First-principles data

## LaPt4Cd in F-43m, compare: mixture
RPBE results
RPBE equilibrium volume: 19.62 Å³ per atom
ΔEf (RPBE): -0.824 eV per atom